Calculated properties

Within DFT (r2SCAN), ordered Al-for-Ga substitution (1 per 8 Ga sites) in GaAs (F4̄3m) (F4̄3m Ga₇AlAs₈ cell, zero net charge, [111] tensile loading, transverse and shear stresses relaxed) is found to have a smallest gallium–arsenic separation at maximum stress between atoms that were neighbours at zero strain of 2.47 angstrom, a longest Ga-As distance at maximum stress among pairs that are neighbours in the undeformed lattice of 2.83 angstrom, a smallest aluminum–arsenic separation at maximum stress between atoms that were neighbours at zero strain of 2.48 angstrom and a longest Al-As distance at maximum stress among pairs that are neighbours in the undeformed lattice of 2.76 angstrom.